Computed values

NiPd5 (space group P-3m1, trigonal) | r²SCAN | volumetric mass density 11.36 g/cc | energy above the lowest-energy combination of other phases 8 meV atom⁻¹ | cohesive energy Ec 4.20 eV/atom | electronic DOS g(EF) 0.98 per eV per atom